Simulation summary

formula; symmetry; functional; result
CaYAuSe₃; Cmcm; r²SCAN; "calculated smallest direct gap 1.50 eV; calculated electronic band gap Eg with SOC included 1.44 eV"
Na₄ZrMo₄O₁₆; I4₁/a; HSE06; "calculated smallest direct gap 5.11 eV; calculated electronic band gap Eg with SOC included 5.11 eV"
AgPbBrCl2; P21/m; HSE06; "calculated smallest direct gap 3.31 eV; calculated electronic band gap Eg with SOC included 3.08 eV; calculated direct gap Eg,dir with spin-orbit coupling included 3.08 eV"
C₄H₈CuN₂O₆; P2₁/c; r2SCAN+rVV10; calculated smallest direct gap 1.52 eV
La2NiGaO6; C2/m; HSE06; calculated smallest direct gap 2.11 eV
CsLa3F10; Fm-3m; HSE06; "calculated smallest direct gap 8.92 eV; calculated electronic band gap Eg with SOC included 8.87 eV"
FrBe₂(BO₃)F₂; R32; HSE06; "calculated smallest direct gap 7.31 eV; calculated electronic band gap Eg with SOC included 7.26 eV; calculated direct gap Eg,dir with spin-orbit coupling included 7.30 eV"
MnOF; C2/m; HSE06; calculated smallest direct gap 3.36 eV
MnCr₂Se₄; C2/m; GW (G0W0 from r2SCAN); "calculated smallest direct gap 1.45 eV; calculated electronic band gap Eg with SOC included 1.35 eV; QP weight at the VBM 0.73; Z(CBM) 0.69"
Na₂Ga₂SeS₂; C2/m; HSE06; "calculated smallest direct gap 2.62 eV; calculated electronic band gap Eg with SOC included 2.61 eV"
Rb2NaCu2F7; I4/mmm; HSE06; calculated smallest direct gap 3.66 eV
CdTi(SO₄)₃; R3c; HSE06; "calculated smallest direct gap 4.05 eV; calculated electronic band gap Eg with SOC included 4.01 eV"
Ta₃SIBr₆; P3m1; HSE06; "calculated smallest direct gap 1.58 eV; calculated electronic band gap Eg with SOC included 1.59 eV; calculated direct gap Eg,dir with spin-orbit coupling included 1.59 eV"
La₂AuGaTe₅; Cmc2₁; HSE06; "calculated smallest direct gap 0.47 eV; calculated electronic band gap Eg with SOC included 0.26 eV; calculated direct gap Eg,dir with spin-orbit coupling included 0.26 eV"
Na₂Co₂B₁₂O₂₁; C2/c; HSE06; calculated smallest direct gap 4.86 eV
CsSrTiF₆; Imma; HSE06; calculated smallest direct gap 3.24 eV